Simulation summary

intermetallic LaRu2Ga [Cmcm]
functional: GGA-PBEsol
formation energy: -0.22 eV/atom

intermetallic HfNb3Co8Al4 [Pm-3m]
functional: SevenNet-l3i5 (machine-learned potential)
formation energy: -0.50 eV/atom

intermetallic MgSc2Sn2 [P4/mbm]
functional: SevenNet-l3i5 (machine-learned potential)
formation energy: -0.53 eV/atom

magnesium cadmium telluride MgCd5Te6 [P3m1]
functional: GGA-PBEsol
formation energy: -0.45 eV/atom

osmium tin silicide Os5Sn2Si [I4/mmm]
functional: r²SCAN
formation energy: 0.45 eV/atom

strontium tin hydride Sr3SnH2 [Cmcm]
functional: rev-vdW-DF2
remark: doubtful: it includes the strain energy of another functional's geometry
formation energy: -0.64 eV/atom

In2 Mg2 O3 Te2 [P-3m1]
functional: r²SCAN
remark: doubtful: it includes the strain energy of another functional's geometry
formation energy: -1.42 eV/atom

manganese iridium germanide MnIr2Ge [Fm-3m]
functional: RPA@PBEsol
remark: doubtful: it includes the strain energy of another functional's geometry
formation energy: -0.25 eV/atom

potassium scandium thallium fluoride K2ScTlF6 [R3]
functional: PET-MAD-S 1.6+D3(BJ) (machine-learned potential)
formation energy: -3.38 eV/atom

palladium tin selenide PdSnSe4 [C2/m], started as C2/m
functional: rev-vdW-DF2
formation energy: -0.29 eV/atom

intermetallic TiZnCu [P6/mmm]
functional: r²SCAN
formation energy: -0.17 eV/atom

intermetallic CrRh [Pm-3m]
functional: GGA-PBEsol
formation energy: 0.14 eV/atom

weberite-type La3NbO7 [Pnma]
functional: LDA
remark: doubtful: it includes the strain energy of another functional's geometry
formation energy: -3.69 eV/atom

As3 Mo1 P1 W1 [Cm]
functional: PET-OMat-S (machine-learned potential)
formation energy: -0.22 eV/atom

F1 Lu1 Te1 [Cmcm]
functional: vdW-DF
remark: doubtful: it includes the strain energy of another functional's geometry
formation energy: -2.62 eV/atom

strontium aluminum gallium selenide Sr2Al3GaSe8 [Pm]
functional: r²SCAN
formation energy: -1.42 eV/atom

intermetallic Fe3Cu4 [R3]
functional: MACE-MPA-0 (machine-learned potential)
formation energy: 0.16 eV/atom

manganese palladium oxide MnPdO4 [P21/c]
functional: GGA-PBEsol
formation energy: -1.11 eV/atom

beryllium tin lead phosphide Be2SnPbP4 [I-4]
functional: optPBE-vdW
formation energy: -0.17 eV/atom

intermetallic TaNbW2Co8 [P3m1]
functional: HSE
formation energy: 0.51 eV/atom

copper monosulfide [F-43m]
functional: PET-MAD-S 1.6 (machine-learned potential)
formation energy: -0.30 eV/atom
experimental value: CuS (P63/mmc): formation enthalpy = -53.1 kJ/mol (298 K)

intermetallic HfZr4In [Cmmm]
functional: GGA-PBEsol
formation energy: -0.15 eV/atom

intermetallic Ti4CoRh [P4/mmm]
functional: SOGGA
formation energy: -0.46 eV/atom

Cu2AlGaO4 [R-3m]
functional: GGA-PBEsol
formation energy: -1.74 eV/atom

tungsten ruthenium nickel germanide WRuNi2Ge2 [P4mm]
functional: PET-OMat-S (machine-learned potential)
formation energy: 0.01 eV/atom

intermetallic PtCuGaZn [F-43m]
functional: GGA-PBEsol
formation energy: -0.35 eV/atom

C2 Cd1 Si1 Zr4 [P-6m2]
functional: GGA-PBEsol
formation energy: -0.73 eV/atom

VO [R-3m], started as R-3m
functional: r²SCAN
formation energy: -1.84 eV/atom
experimental value: VO (face-centred cubic, Fm-3m): formation enthalpy = -431.8 kJ/mol (298 K)

intermetallic Mn7Ni [Pmmm]
functional: r²SCAN
remark: doubtful: it includes the strain energy of another functional's geometry
formation energy: 0.19 eV/atom

intermetallic Rh3AgCu2Al2 [Pmmm]
functional: LDA
formation energy: -0.43 eV/atom

MgSc3O [Pm-3m]
functional: SevenNet-0 (machine-learned potential)
formation energy: -1.38 eV/atom

lithium niobium vanadium sulfide Li2NbVS4 [P-6m2]
functional: r²SCAN-L
formation energy: -1.38 eV/atom